First-principles data

4H-silicon carbide, Ge_Si–H_i pair, 4H polytype, charge 0, spin 1/2, on the quasi-cubic site of Si, about Cs symmetry, nucleus: C with 3 Si at 1.87 to 1.90 Å, 1 Ge at 1.96 Å and 1 H at 2.11 Å, 2.11 Å from the atom with the most spin, mean of 2 alike / PBEsol on HSE06 geometries (remark: this charge is never the stable one) / isotropic ¹³C hyperfine coupling constant 18.6 MHz / axial component b of the carbon-13 hyperfine tensor (A∥ = a + 2b) 3.72 MHz / atomic spin population (Voronoi partitioning) 0.036 electrons